Simulation summary

compound & symmetry & functional & result \\
\hline
orthorhombic Ba3TaAs3O & Pnma & r2SCAN+rVV10 & As 4p orbital occupancy per atom 4.4; centre of gravity of the occupied As 4p states with respect to the top of the valence band -1.29 eV; O 2p orbital occupancy per atom 4.9; centre of gravity of the occupied O 2p states with respect to the top of the valence band -4.68 eV \\
rhombohedral Zr2Mn3Ga & R-3m & DFT-r2SCAN & Zr 4d orbital occupancy per atom 3.2; Zr 4d-band center vs. E_F (occupied states) -1.54 eV; Mn 3d orbital occupancy per atom 5.6; Mn 3d-band center vs. E_F (occupied states) -2.88 eV; Ga 4s orbital occupancy per atom 1.3; Ga 4s-band center vs. E_F (occupied states) -7.12 eV \\
Nb4CoNi & P4/mcc & DFT-r2SCAN & Nb 4d orbital occupancy per atom 4.3; Nb 4d-band center vs. E_F (occupied states) -2.16 eV; Co 3d orbital occupancy per atom 7.8; Co 3d-band center vs. E_F (occupied states) -2.22 eV; Ni 3d orbital occupancy per atom 8.7; Ni 3d-band center vs. E_F (occupied states) -2.76 eV \\
TiPd4Zn2Sn & P4/mmm & DFT-r2SCAN & Sn 5s orbital occupancy per atom 1.4; Sn 5s-band center vs. E_F (occupied states) -8.47 eV; Sn 5p orbital occupancy per atom 3.1; Sn 5p-band center vs. E_F (occupied states) -4.12 eV \\
rhombohedral AgAsO3 & R-3 & DFT-r2SCAN & O 2p orbital occupancy per atom 4.9; centre of gravity of the occupied O 2p states with respect to the top of the valence band -3.73 eV \\
monoclinic TaVIr2Ge2 & Pm & DFT-r2SCAN & Ta 5d orbital occupancy per atom 3.8; centre of gravity of the occupied Ta 5d states with respect to the top of the valence band -2.63 eV; V 3d orbital occupancy per atom 3.8; centre of gravity of the occupied V 3d states with respect to the top of the valence band -1.67 eV; Ir 5d orbital occupancy per atom 7.9; centre of gravity of the occupied Ir 5d states with respect to the top of the valence band -3.42 eV \\
trigonal La2Pt2SbP & P3m1 & DFT-r2SCAN & Sb 5s orbital occupancy per atom 1.5; Sb 5s-band center vs. E_F (occupied states) -10.25 eV; Sb 5p orbital occupancy per atom 3.6; Sb 5p-band center vs. E_F (occupied states) -3.42 eV; P 3p orbital occupancy per atom 3.7; P 3p-band center vs. E_F (occupied states) -3.69 eV \\
PdGa12Al6 & R-3 & DFT-r2SCAN & Al 3p orbital occupancy per atom 2.0; Al 3p-band center vs. E_F (occupied states) -4.41 eV \\
La3BeSbS7 & P63 & DFT-r2SCAN & La 5d orbital occupancy per atom 1.7; La 4f orbital occupancy per atom 0.2; centre of gravity of the occupied La 4f states with respect to the top of the valence band -1.87 eV; Sb 5s orbital occupancy per atom 1.8; centre of gravity of the occupied Sb 5s states with respect to the top of the valence band -8.31 eV; Sb 5p orbital occupancy per atom 2.4 \\
orthorhombic Ti6Pd5Sn & Immm & DFT-r2SCAN & Ti 3d orbital occupancy per atom 2.9; Ti 3d-band center vs. E_F (occupied states) -1.72 eV; Pd 4d orbital occupancy per atom 9.2; Pd 4d-band center vs. E_F (occupied states) -3.76 eV; Sn 5s orbital occupancy per atom 1.4; Sn 5s-band center vs. E_F (occupied states) -8.35 eV \\
orthorhombic SrCuSn & Imm2 & DFT-r2SCAN & Cu 3d orbital occupancy per atom 9.8; Cu 3d-band center vs. E_F (occupied states) -2.72 eV; Sn 5s orbital occupancy per atom 1.6; Sn 5s-band center vs. E_F (occupied states) -7.23 eV; Sn 5p orbital occupancy per atom 3.7; Sn 5p-band center vs. E_F (occupied states) -1.96 eV \\
monoclinic TlNbOCl4 & C2 & r2SCAN+rVV10 & Tl 6s orbital occupancy per atom 1.9; centre of gravity of the occupied Tl 6s states with respect to the top of the valence band -2.85 eV; Tl 6p orbital occupancy per atom 0.5; centre of gravity of the occupied Tl 6p states with respect to the top of the valence band -2.54 eV; Nb 4d orbital occupancy per atom 2.8; centre of gravity of the occupied Nb 4d states with respect to the top of the valence band -3.63 eV \\
tetragonal Mg4ZnSn3 & P4/mmm & DFT-r2SCAN & Zn 3d orbital occupancy per atom 10; Zn 3d-band center vs. E_F (occupied states) -7.62 eV; Sn 5s orbital occupancy per atom 1.7; Sn 5s-band center vs. E_F (occupied states) -7.17 eV; Sn 5p orbital occupancy per atom 3.3; Sn 5p-band center vs. E_F (occupied states) -3.11 eV \\
orthorhombic LaRhGe2 & Cmcm & DFT-r2SCAN & La 5d orbital occupancy per atom 2.1; La 5d-band center vs. E_F (occupied states) -2.47 eV; La 4f orbital occupancy per atom 0.2; La 4f-band center vs. E_F (occupied states) -1.72 eV; Rh 4d orbital occupancy per atom 8.3; Rh 4d-band center vs. E_F (occupied states) -2.76 eV \\
triclinic MgZn2Mn3O8 & P1 & r2SCAN+U & Zn 3d orbital occupancy per atom 9.9; centre of gravity of the occupied Zn 3d states with respect to the top of the valence band -5.50 eV; Mn 3d orbital occupancy per atom 4.9; centre of gravity of the occupied Mn 3d states with respect to the top of the valence band -4.22 eV; O 2p orbital occupancy per atom 5.2; centre of gravity of the occupied O 2p states with respect to the top of the valence band -3.80 eV \\
La2TcO5 & I4/m & DFT-r2SCAN & La 5d orbital occupancy per atom 1.1; centre of gravity of the occupied La 5d states with respect to the top of the valence band -3.20 eV; La 4f orbital occupancy per atom 0.2; centre of gravity of the occupied La 4f states with respect to the top of the valence band -2.10 eV; Tc 4d orbital occupancy per atom 4.9; centre of gravity of the occupied Tc 4d states with respect to the top of the valence band -4.07 eV \\
tetragonal Ba2CuAu3Ge4 & P-4m2 & DFT-r2SCAN & Ba 5p orbital occupancy per atom 6.0; Ba 5p-band center vs. E_F (occupied states) -13.32 eV; Cu 3d orbital occupancy per atom 9.7; Cu 3d-band center vs. E_F (occupied states) -2.80 eV; Au 5d orbital occupancy per atom 9.6; Au 5d-band center vs. E_F (occupied states) -5.04 eV \\
dittmarite-type KMnPO4·H2O & - & r2SCAN+U & K 3p orbital occupancy per atom 6.0; centre of gravity of the occupied K 3p states with respect to the top of the valence band -12.48 eV; Mn 3d orbital occupancy per atom 5.2; centre of gravity of the occupied Mn 3d states with respect to the top of the valence band -2.04 eV; H 1s orbital occupancy per atom 0.4; centre of gravity of the occupied H 1s states with respect to the top of the valence band -8.44 eV \\
Y2ScSn2 & P4/mbm & DFT-r2SCAN & Y 4d orbital occupancy per atom 2.1; Y 4d-band center vs. E_F (occupied states) -1.76 eV; Sc 3d orbital occupancy per atom 1.6; Sc 3d-band center vs. E_F (occupied states) -1.22 eV; Sn 5s orbital occupancy per atom 1.3; Sn 5s-band center vs. E_F (occupied states) -7.67 eV \\
rhombohedral Sr3PuO6 & R-3 & r2SCAN+U & Pu 6d orbital occupancy per atom 1.6; centre of gravity of the occupied Pu 6d states with respect to the top of the valence band -3.33 eV; Pu 5f orbital occupancy per atom 4.7; centre of gravity of the occupied Pu 5f states with respect to the top of the valence band -2.01 eV; O 2p orbital occupancy per atom 4.9; centre of gravity of the occupied O 2p states with respect to the top of the valence band -2.27 eV \\
triclinic C13H15NO4 & P-1 & r2SCAN+rVV10 & C 2p orbital occupancy per atom 2.7; centre of gravity of the occupied C 2p states with respect to the top of the valence band -5.51 eV; H 1s orbital occupancy per atom 0.6; centre of gravity of the occupied H 1s states with respect to the top of the valence band -5.68 eV; O 2p orbital occupancy per atom 4.2; centre of gravity of the occupied O 2p states with respect to the top of the valence band -4.95 eV \\
AuIn2Te & R-3m & r2SCAN+rVV10 & Au 5d orbital occupancy per atom 9.6; Au 5d-band center vs. E_F (occupied states) -4.67 eV; In 5s orbital occupancy per atom 1.4; In 5s-band center vs. E_F (occupied states) -4.85 eV; In 5p orbital occupancy per atom 1.7; Te 5s orbital occupancy per atom 1.7 \\
hexagonal Ti2PtCuGa2 & P-6m2 & DFT-r2SCAN & Ti 3d orbital occupancy per atom 2.9; Ti 3d-band center vs. E_F (occupied states) -1.93 eV; Pt 5d orbital occupancy per atom 8.9; Pt 5d-band center vs. E_F (occupied states) -4.23 eV; Cu 3d orbital occupancy per atom 9.7; Cu 3d-band center vs. E_F (occupied states) -3.52 eV \\
orthorhombic Ca3Al2Ge3 & Pnma & DFT-r2SCAN & Al 3p orbital occupancy per atom 2.2; Al 3p-band center vs. E_F (occupied states) -4.10 eV; Ge 4s orbital occupancy per atom 1.4; Ge 4s-band center vs. E_F (occupied states) -8.62 eV; Ge 4p orbital occupancy per atom 3.7; Ge 4p-band center vs. E_F (occupied states) -2.40 eV \\
monoclinic AgGa4Bi & C2/m & DFT-r2SCAN & Ag 4d orbital occupancy per atom 9.7; Ag 4d-band center vs. E_F (occupied states) -5.44 eV; Ga 4s orbital occupancy per atom 1.2; Ga 4s-band center vs. E_F (occupied states) -5.94 eV; Ga 4p orbital occupancy per atom 2.0; Ga 4p-band center vs. E_F (occupied states) -3.75 eV \\
triclinic AgGa5Al2 & P1 & DFT-r2SCAN & Al 3p orbital occupancy per atom 1.9; Al 3p-band center vs. E_F (occupied states) -4.46 eV \\
monoclinic samarium hydroxide sulfate & P21/c & DFT-r2SCAN & O 2p orbital occupancy per atom 4.9; centre of gravity of the occupied O 2p states with respect to the top of the valence band -2.60 eV \\
B2 LuRh & - & DFT-r2SCAN & Lu 5d orbital occupancy per atom 2.0; Lu 5d-band center vs. E_F (occupied states) -2.83 eV; Lu 4f orbital occupancy per atom 14; Lu 4f-band center vs. E_F (occupied states) -4.60 eV; Rh 4d orbital occupancy per atom 8.4; Rh 4d-band center vs. E_F (occupied states) -2.72 eV \\
orthorhombic NbNi4 & Imma & DFT-r2SCAN & Nb 4d orbital occupancy per atom 4.4; Nb 4d-band center vs. E_F (occupied states) -3.45 eV; Ni 3d orbital occupancy per atom 8.8; Ni 3d-band center vs. E_F (occupied states) -2.27 eV \\
tetragonal Ti3ZnIn2 & P4/mmm & DFT-r2SCAN & Ti 3d orbital occupancy per atom 3.0; Ti 3d-band center vs. E_F (occupied states) -1.52 eV; Zn 3d orbital occupancy per atom 9.9; Zn 3d-band center vs. E_F (occupied states) -7.37 eV; In 5s orbital occupancy per atom 1.1; In 5s-band center vs. E_F (occupied states) -6.42 eV \\
MnFeSb6 & C2/m & r2SCAN+rVV10 & Sb 5p orbital occupancy per atom 3.3; Sb 5p-band center vs. E_F (occupied states) -3.10 eV \\
orthorhombic La3RuN & Pnma & DFT-r2SCAN & La 5d orbital occupancy per atom 1.9; La 5d-band center vs. E_F (occupied states) -1.99 eV; La 4f orbital occupancy per atom 0.2; La 4f-band center vs. E_F (occupied states) -1.85 eV; Ru 4d orbital occupancy per atom 7.4; Ru 4d-band center vs. E_F (occupied states) -1.84 eV \\